First-principles data

CoMn [R-3m] (uniaxial [11-20] strain of -2%) was studied in MEAM (force field), where its strain-induced change in total energy equals 2.755 meV per atom and its uniaxial tensile stress (negative in compression) equals -3.927 GPa.
trigonal Te (-1% biaxial strain parallel to (0001)) was studied in PET-MAD-S 1.6+D3(BJ) (machine-learned potential), where its strain-induced change in total energy equals 0.416 meV per atom and its average in-plane stress (tensile positive) equals -0.187 GPa.
CoFe [P-6m2] (+2% uniaxial strain along [0001]) was studied in PET-OMAD-S (machine-learned potential), where its strain-induced change in total energy equals 5.858 meV per atom and its uniaxial tensile stress (negative in compression) equals 9.415 GPa.
Within PET-OMat-S (machine-learned potential), CrSi2-type Sn2Hf (biaxially strained by +2.4% in the (0001) plane, cell otherwise fixed) is found to have a strain-induced change in total energy of 13.87 meV per atom and an average in-plane stress (tensile positive) of 3.772 GPa.
Ag6MgCl8 [Fm-3m] (-0.8% biaxial strain parallel to (110)) was studied in GFN1-xTB (tight binding), where its strain-induced change in total energy equals 0.506 meV per atom and its average in-plane stress (tensile positive) equals -0.447 GPa.
Within GFN1-xTB (tight binding), Bi3Te2Se [P3m1] (-0.8% biaxial strain in the (0001) plane) is found to have a strain-induced change in total energy of 0.675 meV per atom and an average in-plane stress (tensile positive) of -0.445 GPa.
Within PET-MAD-S 1.6 (machine-learned potential), PdCoGe2 [Pmn2_1] (uniaxial [100] strain of -1.5%) is found to have a strain-induced change in total energy of 0.499 meV per atom and a uniaxial tensile stress (negative in compression) of -0.936 GPa.
Li2SbNbO6 [R-3] (uniaxial [11-20] strain of +1%) was studied in PBE (remark: doubtful: it includes the strain energy of another functional's geometry), where its strain-induced change in total energy equals -1.619 meV per atom.
Ru3HgC [Pm-3m] (-3% uniaxial strain along [110], other dimensions held) was studied in PET-OMat-S (machine-learned potential), where its strain-induced change in total energy equals 15.81 meV per atom and its uniaxial tensile stress (negative in compression) equals -12.80 GPa.
SnGe [R3m] (+3% biaxial strain parallel to (0001)) was studied in MACE-MPA-0 (machine-learned potential), where its strain-induced change in total energy equals 11.65 meV per atom and its average in-plane stress (tensile positive) equals 2.018 GPa.
thortveitite-type V2Zn2O7 (+2% biaxial strain parallel to (010)) was studied in PBEsol, where its strain-induced change in total energy equals 3.685 meV per atom and its average in-plane stress (tensile positive) equals 2.744 GPa.
AlIn6PAs6 [Cm] (+1% biaxial strain parallel to (010)) was studied in r2SCAN, where its strain-induced change in total energy equals 2.081 meV per atom and its average in-plane stress (tensile positive) equals 1.225 GPa.
Within PBEsol, Sr2HfZrO6 [I4/m] (+0.8% biaxial strain in the (001) plane) is found to have a strain-induced change in total energy of 1.434 meV per atom and an average in-plane stress (tensile positive) of 2.380 GPa.
Within r2SCAN, W3CsCl9 [P-3] (biaxially strained by +1.6% in the (0001) plane, cell otherwise fixed) is found to have a strain-induced change in total energy of 0.460 meV per atom and an average in-plane stress (tensile positive) of 0.378 GPa.
Within PBE, HfSe2 [P2_1/c] (+1% biaxial strain parallel to (100)) is found to have a strain-induced change in total energy of 2.120 meV per atom and an average in-plane stress (tensile positive) of 1.423 GPa.
Within PBEsol, ZnS [P6_3mc] (uniaxial [0001] strain of +0.75%) is found to have a strain-induced change in total energy of 0.311 meV per atom and a uniaxial tensile stress (negative in compression) of 0.893 GPa.
L1₂-ordered Pt3Ag (uniaxial [001] strain of -1.5%) was studied in PET-OMat-S (machine-learned potential), where its strain-induced change in total energy equals 1.005 meV per atom and its uniaxial tensile stress (negative in compression) equals -1.309 GPa.
TiPbO3 [Amm2] (-1% biaxial strain parallel to (001)) was studied in MACE-MPA-0 (machine-learned potential), where its strain-induced change in total energy equals 2.438 meV per atom and its average in-plane stress (tensile positive) equals -3.020 GPa.
Within PBE+D3(BJ), Bi2Hg3S2Cl8 [C2/m] (biaxially strained by -3% in the (001) plane, cell otherwise fixed) is found to have a strain-induced change in total energy of 12.00 meV per atom and an average in-plane stress (tensile positive) of -2.565 GPa.
Within MACE-MPA-0 (machine-learned potential), Ga3PSb2 [Imm2] (biaxially strained by -3.6% in the (010) plane, cell otherwise fixed) is found to have a strain-induced change in total energy of 30.98 meV per atom and an average in-plane stress (tensile positive) of -5.726 GPa.
CuAu-I ordered InGaAs2 [P-4m2] (-1.5% uniaxial strain along [110]) was studied in PBE, where its strain-induced change in total energy equals 1.027 meV per atom and its uniaxial tensile stress (negative in compression) equals -0.794 GPa.
ZrHf [P-6m2] (biaxially strained by +3% in the (0001) plane, cell otherwise fixed) was studied in PET-OMat-S (machine-learned potential), where its strain-induced change in total energy equals 27.67 meV per atom and its average in-plane stress (tensile positive) equals 6.144 GPa.
cubic TiBaO3 [Pm-3m] (shear strain of +1.5% between the [110] and [001] directions) was studied in PET-OMAD-S (machine-learned potential), where its strain-induced change in total energy equals 1.093 meV per atom and its shear stress equals 1.855 GPa.
Within SevenNet-0 (machine-learned potential), paraelectric NbLiO3 (-4.5% biaxial strain parallel to (0001)) is found to have a strain-induced change in total energy of 35.96 meV per atom and an average in-plane stress (tensile positive) of -12.24 GPa.